Simulation summary

formula & symmetry & system & theory & remark & result \\
\hline
ScTeSe & Cmcm & (010) surface, 21.7 Å film & r2SCAN+rVV10 & - & surface energy 0.67 J/m² \\
VMnAl₂ & F4̄3m, #216 & (110) face, film thickness 4.1 Å & r2SCAN+rVV10 & doubtful & work function 4.34 eV \\
NbNi8 & I4/mmm & (100) surface, 11.2 Å film & DFT (PBEsol) & - & calculated band gap 0.00 eV \\
Zr₄As₃N & Pm3̄m, #221 & - & PET-OMAD-S (machine-learned potential) & - & volume 18.0 Å³ per atom \\
Ag₅Al & Cm, #8 & - & DFT (PBEsol) & - & density of states within about 0.4 eV of the Fermi level 0.255 states/eV per atom \\
Ti4Rh3 & R-3 & - & optB88-vdW & - & density of states within about 0.4 eV of the Fermi level 1.106 states/eV per atom \\
GeP & R3̄m, #166 & atomically thin sheet, 3-layer stack & HISS & - & ionization potential 5.58 eV \\
InGaSbBi & I2₁2₁2₁, #24 & - & hybrid DFT (HSE06) & doubtful: it includes the strain energy of another functional's geometry & energy of formation -0.13 eV per atom \\
Mg2AsPO7 & Cm & neutral O vacancy (site 5 of 5), 55-atom cell & hybrid DFT (HSE06) & - & mean outward shift of the defect site's first shell of neighbours -0.187 Å; largest shift of a host atom 0.624 Å \\
Sr₂Pd₄P₃ & I4̄m2, #119 & - & hybrid DFT (HSE06) & - & density of states within about 0.4 eV of the Fermi level 0.289 states/eV per atom \\
TiCoP & Pnma, #62 & - & HISS & - & density of states within about 0.4 eV of the Fermi level 0.186 states/eV per atom \\
SrInClBr₂ & P2₁/m, #11 & neutral Cl vacancy (VCl), simulation box of 30 atoms & DFT (PBEsol) & - & net spin moment of the cell 1 μB \\